optB88-vdW gives Ag2 Mg1 S4 Si1 (P1, No. 1) a hole mass (harmonic mean over directions) of 0.643 m_e. revPBE predicts that lithium bismuth niobium oxide (Li₂BiNbO₆) (R3, No. 146) (remark: doubtful) has a hole mass (harmonic mean over directions) of 6.055 m_e. DFT (PBE) gives Ge1 N8 Si2 Sn3 (C2, No. 5) (under uniaxial strain of -0.8% in the [010] direction) a hole mass (harmonic mean over directions) of 1.589 m_e, an energy relative to the unstrained cell of 0.312 meV/atom and a uniaxial stress, positive in tension of -0.923 GPa. DFT (LDA) predicts that Br1 Cl2 Cs3 I1 K1 (P4/mmm, No. 123) (remark: doubtful) has a hole mass (harmonic mean over directions) of 0.888 m_e. GFN1-xTB (tight binding) predicts that GeSi5N8 (Pm) (+3% biaxial strain in the (001) plane) has a hole mass (harmonic mean over directions) of 1.802 m_e, an energy relative to the unstrained cell of 20.09 meV/atom and a mean in-plane stress, positive in tension of 9.035 GPa. DFT (PBE) gives Ge1 Sc4 Te7 (P3̄m1, No. 164) a hole mass (harmonic mean over directions) of 0.392 m_e. PBE+D3 gives Ga3 In1 S1 Se3 (P3m1, No. 156) (P = 3 GPa) a hole mass (harmonic mean over directions) of 0.217 m_e. GFN1-xTB (tight binding) gives 4H-silicon carbide ((0001) in-plane biaxial strain of -2.4%, no out-of-plane cell relaxation) a hole mass (harmonic mean over directions) of 1.048 m_e, an energy relative to the unstrained cell of 22.27 meV/atom and a mean in-plane stress, positive in tension of -13.85 GPa. When unstrained SiC (4H, P63mc) is measured, the hole mass is 1 m_e (density-of-states).